Computed values

calcium ferrite-type SrIn$_{2}$O$_{4}$
functional: r2SCAN, of the electrons alone, at long wavelengths
refractive index anisotropy (Δn): 0.047
optical index n: 2.045